Computed values

VS4 [P-1] (spin polarisation off) was studied in r²SCAN+rVV10, where its formation energy equals -0.61 eV per atom.
LaH2F [Fm-3m] was studied in r²SCAN, where its formation energy equals -1.80 eV per atom.
NiLaO3 [I4/mcm] was studied in r²SCAN+U, where its formation energy equals -2.48 eV per atom.
AlLuO3 [C2/c] was studied in GGA-PBE, where its formation energy equals -3.23 eV per atom.
ThIr [Pnma] was studied in r²SCAN, where its formation energy equals -1.06 eV per atom.
MgF2 [I4_1/amd] was studied in r²SCAN+D3, where its formation energy equals -3.81 eV per atom. Measurements on MgF2 (P42/mnm) find a formation enthalpy of -263.8 kcal/mol, or -3.813 eV/atom (298 K).
Within r²SCAN+U, Ni2O(SO4) [I41/amd] is found to have a formation energy of -1.38 eV per atom.
Within r²SCAN+rVV10, Rb2LiTaO4 [Cmc21] is found to have a formation energy of -2.52 eV per atom.
ordered ZrBr1.5Cl0.5 [Pm] was studied in r²SCAN+rVV10, where its formation energy equals -1.63 eV per atom.
Within r²SCAN, Ti2AlB6 [P6/mmm] is found to have a formation energy of -0.72 eV per atom.
Na4TiS4 [I-42m] was studied in r²SCANh, where its formation energy equals -1.43 eV per atom.
half-Heusler PtTiGe was studied in PBE0, where its formation energy equals -1.06 eV per atom.
RuCs2O4Cl2 [R3m] was studied in r²SCAN, where its formation energy equals -1.35 eV per atom.
TlRu2Pu3 [P4/mmm] was studied in GGA-PBE, where its formation energy equals -0.12 eV per atom.
Cu2KS2 [I4/mmm] was studied in r²SCAN+rVV10, where its formation energy equals -0.70 eV per atom.
TcVLiO5 [P-1] was studied in r²SCAN+U, where its formation energy equals -2.16 eV per atom.
Within r²SCAN, WKSbO6 [P1] is found to have a formation energy of -2.00 eV per atom.
CaB2C4 [C2] was studied in r²SCAN, where its formation energy equals -0.32 eV per atom.
Within r²SCAN, Cd2NaSb5O14 [C2] is found to have a formation energy of -1.55 eV per atom.
Within r²SCAN+rVV10, LuNaFr2Cl6 [Fm-3m] is found to have a formation energy of -2.50 eV per atom.
SnPt4CoSe12 [C2/m] (spin polarisation off) was studied in r²SCAN+rVV10, where its formation energy equals -0.42 eV per atom.
NaHS [P2_1/m] was studied in r²SCAN, where its formation energy equals -0.81 eV per atom. Experiment gives NaHS (R-3m) a formation enthalpy of -238.9 kJ/mol (298.15 K).
NbAuI6 [P-31c] was studied in r²SCAN+rVV10, where its formation energy equals -0.33 eV per atom.
Within r²SCAN, CrLi3Cs2Te4 [P2_1/m] is found to have a formation energy of -0.99 eV per atom.